Simulation summary

## initially unpassivated, dimerized germanium (100) in the buckled p(2×2) structure, after adsorbing 3.1 iodine atoms per nm², 1.28 nm² slab cell
r2SCAN+rVV10 results
remark: from a provisional projection
average ICOHP of the I-Ge bonds for added I coordinated to 1 Ge: -5.07 eV
average covalent bond order ICOBI between I and Ge for newly added I bonded to 1 Ge: 0.95